First-principles data

V2N (space group P-31m), Sb migration by the vacancy mechanism, on V's site, paired with a vacancy of V | PBEsol on r²SCAN geometries (remark: the same calculation in r2SCAN missed its lab check) | Ea for diffusion at constant cv: 2.14 eV
sapphire (Al2O3), complex formed by Si substituting for Al and the O self-interstitial, charge -1, C1 symmetry, local vibrational mode: the 2nd highest of 2, mostly of atoms other than the defect's Si and O | RPBE at r²SCAN's lattice (remark: its lab check passed, but had no case like this) | harmonic vibrational frequency (80-site supercell, single k-point): 953 cm⁻¹
dimerized Si(100) (2×1) with a monolayer of H, one on each dimer atom, surface Si atom (bonded to 4 Si, and to Cu of the adsorbate; 1.1 Å below the adsorbate-free surface's top heavy atom) beside the adsorbed product of the step Si-H* + Cu(acac)2 → Si-Cu(acac)* + Hacac, coverage 0.85 per nm² | r²SCAN+rVV10 (remark: the product may have lower forms) | shortest Si–Si bond length: 2.36 Å | upper end of the Si–Si bond-length range: 2.42 Å | substrate–adsorbate bond distance d(Si–Cu): 2.47 Å
gaseous pyrrole | binary-encounter-Bethe (BEB) theory on G0W0 levels//ωB97X-D3(BJ) (remark: not checked against measurements) | total electron-impact ionization cross section at 70 eV: 12.1 Å² | total electron-impact ionization cross section at 100 eV: 11.7 Å² | total electron-impact ionization cross section at 200 eV: 9.24 Å² | total electron-impact ionization cross section at 500 eV: 5.41 Å² | total electron-impact ionization cross section at 1000 eV: 3.27 Å²
zinc-blende AsGa, complex formed by O substituting for As and Si substituting for As, charge -1, spin 1/2, about C1 symmetry, nucleus: As with 4 Ga at 2.44 to 2.47 Å, 2.47 Å from the atom with the most spin | DD-PBE0 on HSE06 geometries (remark: this charge is never the stable one; the sign means little, as η is near 1) | eQV_zz/h at the ⁷⁵As nucleus: -17.0 MHz
gas-phase dissociative electron attachment e⁻ + SnCl2(PMe3) → SnCl(PMe3) + Cl⁻ | CCSD(T)//ωB97X-D3(BJ) (remark: not checked against measurements) | 0 K thermochemical threshold energy: 0.47 eV
BN (space group F-43m), Al at an interstitial site, charge +1, no free-carrier scattering | PBEsol (partly with r²SCAN force constants) + T-matrix and Boltzmann transport (remark: the same calculation in r2SCAN missed its lab check on dopants that give free carriers; the defect's scattering is probably a little low; rough, as it's largely extrapolated to long waves; from a small supercell, whose images affect the defect strongly) | lattice thermal conductivity (LTC) with 1 × 10^21 defects/cm^3 at T = 300 K: 59.6 W/m·K
lone antimony adatom on monolayer WSe2 | transition-state theory on PBEsol with r²SCAN+rVV10's prefactor (remark: the same calculation in r2SCAN+rVV10 missed its lab check on barriers; a closer site of lower spin may have been missed; only a scale, as the barrier is under 3 kT) | jump rate per path along the easiest diffusion direction at 25 °C: 9.4e+10 s⁻¹ | jump rate per path along the easiest diffusion direction at 100 °C: 1.3e+11 s⁻¹ | jump rate per path along the easiest diffusion direction at 250 °C: 1.8e+11 s⁻¹ | jump rate per path along the easiest diffusion direction at 400 °C: 2.1e+11 s⁻¹
fivefold site on the (100) surface of ScF3, reaction Sc* + F* + NH3(g) → Sc(NH2)* + HF(g) at a top Sc atom (originally bonded to 5 F), 1.62 nm² cell | ωB97M-V//r²SCAN+rVV10 (remark: not checked against measurements; includes a rearrangement of the surface) | energy of reaction for ligand uptake: 0.91 eV
Rh(100) with an adlayer of C atoms, 1.16 nm² cell | r²SCAN+rVV10//rev-vdW-DF2 | mean energy of formation per adsorbate from CH4(g) and H2(g) at 0.9 per nm²: 0.63 eV | mean energy of formation per adsorbate from CH4(g) and H2(g) at 3.4 per nm²: 0.69 eV | mean energy of formation per adsorbate from CH4(g) and H2(g) at 5.2 per nm²: 0.85 eV | mean energy of formation per adsorbate from CH4(g) and H2(g) at 6.9 per nm²: 0.94 eV | mean energy of formation per adsorbate from CH4(g) and H2(g) at 8.6 per nm²: 1.14 eV | mean energy of formation per adsorbate from CH4(g) and H2(g) at 10.3 per nm²: 1.26 eV
Si3N4 (amorphous, surface NH2: 4.3 nm⁻², surface NH: 4.3 nm⁻²), band of the wag of NH2 bonded to Si (the higher in wavenumber of 2 such; one mode per cell) at the reacting site after the step N-H* + SiMe3(NMe2) → N-SiMe3* + HNMe2, 1.2 nm² cell | r²SCAN+rVV10 (remark: one small patch, and a learned potential made the glass; the product may have lower forms) | proportion of the band due to the named motion: 70 %
amorphous SiO2 of ordinary density, built by bond switching, reaction Si-O + HBr → Si-Br + H-O of one molecule with one Si-O bond, at one 1.61 Å bond picked as typical, with the attacked Si bonded to 4 O, and the leaving O to 2 Si at an angle of 146° to the bond | r²SCAN+rVV10 (remark: the glass is a bond-switching model) | ZPVE contribution to the reactant-complex energy (w.r.t. the infinitely separated molecule and glass): 0.08 eV
zinc-blende SiGe (space group F-43m), interstitial Cr, an ordered alloy, charge +1, spin 5/2, about Td symmetry | r²SCAN on HSE06 geometries | total net spin on chromium atoms: 3.91 electrons | total net spin on germanium atoms: 0.49 electrons | total net spin on silicon atoms: 0.59 electrons
Ge(001)-(2×1):H surface, apart from the reacting sites, reaction SnH2* → Sn* + H2(g) (elimination from an adsorbed fragment; the group's H leaves with one of its own H atoms) bridging neighbouring atoms of two dimers in one row (Ge and Ge), 2.56 nm² cell | transition-state theory on HSE06-D3(BJ)//r²SCAN+rVV10 with a ωB97M-V cluster correction (remark: not checked against measurements) | log10 of the rate constant in s⁻¹ at 300 °C: -2.3 | log10 of the rate constant in s⁻¹ at 400 °C: 0.1 | log10 of the rate constant in s⁻¹ at 500 °C: 1.8
rhombohedral BaTiO3 (space group R3m), W on Ti's site | r²SCAN with HSE06 band edges + a polaron self-interaction correction | ZPL (h⁺ capture at q = +1): 3.29 eV | lattice reorganization energy λ (h⁺ capture, initial q = +1): 0.83 eV | average phonon energy for hole capture in charge state +1: 77 meV | lower bound to the Huang-Rhys S factor for hole capture at a centre in charge state +1: 10.8 | classical hole capture barrier (q = +1): 1.82 eV | full width at half maximum of the emission band at 300 K for hole capture at charge +1: 0.63 eV
a-In-Ga-O (cation ratio In:Ga = 1:1), O atom (bonded to 1 In and 2 Ga; 2.53 Å from the defect) at an O vacancy holding one H (charge -1; as H on metal; the missing O was bonded to 3 In and 1 Ga; nearest metals In at 1.6 Å, Ga at 1.7 Å, In at 2.4 Å, In at 2.4 Å and Ga at 3.6 Å) | r2SCAN meta-GGA (remark: not checked against measurements; a learned potential made the glass; metals trap two of the electrons, and in HSE06 such forms are almost never as stable as charge +1; without the cell's charged background, about 0.2 eV higher per unit of positive charge; with the core hole its sign may differ) | O 1s binding energy shift in the initial-state approximation, relative to the O mean in the pristine film: 0.50 eV | initial-state chemical shift of the O 1s XPS binding energy from the same atom's defect-free value: 0.06 eV